First-principles data

PBEsol gives the 8-formula-unit CaTiO3 perovskite supercell with 2 Na substituted for Ca and 2 Ta for Ti (space group P1, single quasi-random configuration, relaxed stress-free cell, referred to pseudocubic axes a ≤ b ≤ c) (remark: not checked against measurements; the perovskite cell's tilts and polarity may come from its cation order; includes local shifts around the defects) a mean polar displacement of Ti along a of 0.004 Å, a mean polar displacement of Ti along b of 0.028 Å and a mean polar displacement of Ti along c of 0.108 Å.

LDA predicts that perovskite CaTiO3 with 1 Mg for Ti and 2 Nb for Ti in 8 formula units (lowest arrangement found, stress-free, space group P1, pseudocubic axes a ≤ b ≤ c) (remark: not checked against measurements; includes local shifts around the defects) has a mean polar displacement of Ti along a of 0.007 Å, a mean polar displacement of Ti along b of 0.001 Å and a mean polar displacement of Ti along c of 0.037 Å.

PBEsol predicts that perovskite CaTiO3 with 4 La for Ca and 4 Sc for Ti in 8 formula units (one quasi-random cell, stress-free, space group P1, pseudocubic axes a ≤ b ≤ c) (remark: not checked against measurements; the perovskite cell's tilts and polarity may come from its cation order; includes local shifts around the defects) has a mean polar displacement of Ti along a of 0.037 Å, a mean polar displacement of Ti along b of 0.055 Å and a mean polar displacement of Ti along c of 0.024 Å.